First-principles data

Compound, Space group, Theory, Remark, Result
B2 Hf1 Ni2, I4/mmm, SevenNet-l3i5 (machine-learned potential), without LO-TO splitting, top zone-centre optical mode 747 cm^-1
ordered Hg0.25Zn0.75S, R3m, r2SCAN+SOC, -, formation energy from the elements -0.79 eV per atom
Hf1 S3 Te3 Ti1 Zr1, P1, rVV10, -, formation energy from the elements -1.16 eV per atom
ordered SrSe2.5S0.5, P1, r2SCAN, -, mean nearest-neighbour distance of S 2.238 angstrom